Simulation summary

compound & symmetry & case & method & remark & formation energy [eV/atom] \\
\hline
Ni3Pd2PtIr2Si4 & Pm & - & DFT-r2SCAN & doubtful: it includes the strain energy of another functional's geometry & -0.55 \\
Zn4ScNaN4 & P2/m & - & r2SCAN+D3(BJ) & - & -0.49 \\
AlB3N4 & P-43m & - & PBEsol+D3(BJ) & doubtful: it includes the strain energy of another functional's geometry & -1.18 \\
PtSeTe & P3m1 & sheet, 1 layer & PBE+D3(BJ) & - & -0.16 \\
HfZrSe2Te2 & Pm & sheet, 1 layer & PBE+D3(BJ) & - & -0.97 \\
Ga6PN5 & Cm & - & DFT-PBEsol & - & -0.05 \\
SnHfSiGeO8 & Cmm2 & - & DFT-PBE & - & -2.19 \\
ordered SrSe0.25S0.75 & Pm-3m & - & SevenNet-l3i5+D3(BJ) (machine-learned potential) & - & -2.25 \\
MoGeSi & I4mm & - & DFT-r2SCAN & doubtful: it includes the strain energy of another functional's geometry & -0.26 \\
Ni2PtRuZr2Si4 & C222 & - & WC & doubtful: it includes the strain energy of another functional's geometry & -0.85 \\
MnFeNi4Pt2 & I4/mmm & - & DFT-PBEsol & - & -0.18 \\
CoTiGe & P31m & - & PET-OMat-S (machine-learned potential) & - & -0.60 \\
ordered In0.5Ga0.5Se & P-3m1 & 2D slab, 1 layer & revPBE+D3(BJ) & doubtful: it includes the strain energy of another functional's geometry & -0.39 \\
ordered WSe1.5Te0.5 & C2/m & - & PBE+D3(BJ) & - & -0.42 \\
MoSiC2 & P3m1 & - & DFT-PBE & - & 0.25 \\
CaY2Se4 & Fd-3m & - & DFT (LDA) & doubtful: it includes the strain energy of another functional's geometry & -1.88 \\